We ran r2SCAN+rVV10 on Zn$_3$TeS$_2$ (#36) and found that its shear modulus is 31 GPa and its Young's modulus of elasticity is 81 GPa.
We ran DFT-r2SCAN on the (130) surface plane of HfZr$_5$Si$_4$ (hafnium zirconium silicide) (#83) and found that its WF is 3.78 eV.